First-principles data

Sc2Cr2CSi2 (C2/m), at 12 GPa
functional: r2SCAN
longest center-to-vertex distance in the Cr coordination polyhedron: 1.849 Å
ΔV/V: -6.513 %

IrCr₂SbO₈ (Cmmm, #65)
functional: r2SCAN
remark: doubtful
longest center-to-vertex distance in the Cr coordination polyhedron: 1.977 Å

intermetallic Ta₁₁Cr (Cmmm, #65), +2.4% biaxial strain in the (001) plane
functional: r2SCAN
longest center-to-vertex distance in the Cr coordination polyhedron: 2.824 Å
strain along the (001) plane normal: -2.755 %

intermetallic CrRu₂MgZn (Pmmn, #59)
functional: r2SCAN
longest center-to-vertex distance in the Cr coordination polyhedron: 3.112 Å

Cr3C2 (Cmcm), +1.2% uniaxial strain along [010]
functional: r2SCAN
longest center-to-vertex distance in the Cr coordination polyhedron: 2.138 Å
⟨ε_⊥⟩: -0.330 %

CrFCl₂ (Immm, #71)
functional: r2SCAN+rVV10
longest center-to-vertex distance in the Cr coordination polyhedron: 1.917 Å

AgCrP₂S₆ (P2/c, #13), +1.2% uniaxial strain along [001]
functional: r2SCAN+rVV10
remark: not the ground state
longest center-to-vertex distance in the Cr coordination polyhedron: 2.455 Å
⟨ε_⊥⟩: -0.265 %

intermetallic Cr₇Ga₃ (C2/m, #12), +3% uniaxial strain along [010]
functional: PBEsol
remark: doubtful
longest center-to-vertex distance in the Cr coordination polyhedron: 3.091 Å
⟨ε_⊥⟩: -0.717 %

Cr3Au5 (Cmmm), -1.5% biaxial strain in the (001) plane
functional: PBEsol
remark: not the ground state
longest center-to-vertex distance in the Cr coordination polyhedron: 3.145 Å
strain along the (001) plane normal: 1.825 %

CrPTe₃ (C2/m, #12), -2% biaxial strain in the (001) plane
functional: rev-vdW-DF2
longest center-to-vertex distance in the Cr coordination polyhedron: 2.700 Å
strain along the (001) plane normal: 1.796 %

CrMoAs2 (Pmc21), at 8 GPa
functional: r2SCAN
longest center-to-vertex distance in the Cr coordination polyhedron: 2.501 Å
ΔV/V: -4.104 %

niobium molybdenum chromium carbide (NbMoCr₃C₂) (Cm, #8), -2% uniaxial strain along [001]
functional: r2SCAN
longest center-to-vertex distance in the Cr coordination polyhedron: 2.368 Å
⟨ε_⊥⟩: 0.731 %

intermetallic Zr₂CrMnCo₂ (Cmcm, #63), +3% biaxial strain in the (100) plane
functional: PBEsol
remark: doubtful
longest center-to-vertex distance in the Cr coordination polyhedron: 2.489 Å
strain along the (100) plane normal: -1.912 %

chromium iron hydride (CrFeH) (Pmma, #51), +0.75% biaxial strain in the (100) plane
functional: r2SCAN
longest center-to-vertex distance in the Cr coordination polyhedron: 1.865 Å
strain along the (100) plane normal: -0.448 %

intermetallic WCrNi₆ (Pmm2, #25)
functional: PBEsol
longest center-to-vertex distance in the Cr coordination polyhedron: 2.509 Å

intermetallic CrCo (Pnma, #62), at 10 GPa
functional: r2SCAN
longest center-to-vertex distance in the Cr coordination polyhedron: 2.492 Å
ΔV/V: -3.207 %

intermetallic WCrNi (Imma, #74), -1% biaxial strain in the (010) plane
functional: r2SCAN
longest center-to-vertex distance in the Cr coordination polyhedron: 2.363 Å
strain along the (010) plane normal: 1.087 %